Calculated properties

When NiHgF6 (R-3, No. 148) is calculated with PBEsol+DMFT, the long-time d-shell moment in the paramagnet (maximum over sites) is 0.039 Bohr magnetons and the maximum instantaneous local moment of a d shell is 1.107 Bohr magnetons.

When Mo2WAl (P4/mmm, No. 123) is calculated with PBEsol+DMFT, the long-time d-shell moment in the paramagnet (maximum over sites) is 0.140 Bohr magnetons, the maximum instantaneous local moment of a d shell is 1.754 Bohr magnetons and the mass enhancement m*/m is 1.118.

We ran PBEsol+DMFT on In on the Cr site in CrIr3 (Pm-3m, No. 221) (1 in 8) and found that its long-time d-shell moment in the paramagnet (maximum over sites) is 1.221 Bohr magnetons and its maximum instantaneous local moment of a d shell is 2.338 Bohr magnetons.

We ran PBEsol+DMFT on Ti3CoS6 (R-3, No. 148) and found that its long-time d-shell moment in the paramagnet (maximum over sites) is 0.942 Bohr magnetons and its maximum instantaneous local moment of a d shell is 1.602 Bohr magnetons.

We ran PBEsol+DMFT on Mo on the Mn site in Y2MnPt3Si4 (P-4m2, No. 115) (1 in 4) and found that its long-time d-shell moment in the paramagnet (maximum over sites) is 3.017 Bohr magnetons and its maximum instantaneous local moment of a d shell is 3.288 Bohr magnetons.

We ran PBEsol+DMFT on Cr2TiZr2N5 (R3m, No. 160) (remark: not the ground state) and found that its long-time d-shell moment in the paramagnet (maximum over sites) is 1.905 Bohr magnetons and its maximum instantaneous local moment of a d shell is 2.446 Bohr magnetons.

We ran PBEsol+DMFT on neutral interstitial Hg in HgRhF6 (R-3, No. 148) (32-atom cell) (remark: doubtful: the result may have an error that comes from the set-up or the analysis) and found that its long-time d-shell moment in the paramagnet (maximum over sites) is 0.024 Bohr magnetons and its maximum instantaneous local moment of a d shell is 0.875 Bohr magnetons.

We ran PBEsol+DMFT on a (100)-oriented surface of Ti6IrCo (I4/mmm, No. 139) (4.3 Å film) and found that its long-time d-shell moment in the paramagnet (maximum over sites) is 0.186 Bohr magnetons, its maximum instantaneous local moment of a d shell is 1.707 Bohr magnetons and its mass enhancement m*/m is 1.209.

We ran PBEsol+DMFT on CaCo2BP (I4mm, No. 107) and found that its long-time d-shell moment in the paramagnet (maximum over sites) is 0.070 Bohr magnetons and its maximum instantaneous local moment of a d shell is 1.379 Bohr magnetons.

When Fe3As (Pm-3m, No. 221) is calculated with PBEsol+DMFT, the long-time d-shell moment in the paramagnet (maximum over sites) is 1.521 Bohr magnetons, the maximum instantaneous local moment of a d shell is 2.197 Bohr magnetons and the mass enhancement m*/m is 3.971.

When Cd on the Mn site in MnFeSn4 (I422, No. 97) (1 in 4) is calculated with PBEsol+DMFT, the long-time d-shell moment in the paramagnet (maximum over sites) is 3.086 Bohr magnetons and the maximum instantaneous local moment of a d shell is 3.340 Bohr magnetons.

When 1T-NbTe2 is calculated with PBEsol+DMFT, the long-time d-shell moment in the paramagnet (maximum over sites) is 0.224 Bohr magnetons and the maximum instantaneous local moment of a d shell is 1.774 Bohr magnetons.